{"formula": "β-Si3N4(0001) with 6.0 NH2 and 6.0 NH per nm²", "case": "band of the antisymmetric N-H stretch of weakly hydrogen-bonded NH2 bonded to Hf and Si (one mode per cell) at the reacting site after the step N-H* + Hf(OMe)4 → N-Hf(OMe)3* + MeOH, 1.5 nm² cell", "xc": "GGA-PBEsol", "remark": "not checked against measurements; the product may have lower forms; rough, from few k-points", "IR intensity per cell summed over both in-plane directions [km/mol]": 54}